Compound; System; Functional; Remark; Log10 of the uptake rate on TiN(100) over that on SiO2 (250 °C); Log10 of the uptake rate on TiN(100) over that on SiO2 (400 °C); Log10 of the uptake rate on TiN(100) over that on SiO2 (550 °C)
bare TiN(100) surface versus an amorphous SiO₂ surface with 4.1 OH per nm²; "initial uptake of MoOF4 after the inhibitor butanethiol (100 Pa; a full layer wherever it stays), precursor partial pressure 10 Pa"; transition-state theory on r²SCAN+rVV10 (no better than guessing on published processes); "this method missed its lab check on sticking probabilities; first steps on ideal surfaces, not a film's selectivity; one patch of a glass that a learned potential made; the slab has a lower form; this approach missed its lab check on selectivity; uptake on TiN(100) is rough"; -10.2; -8.3; -7.1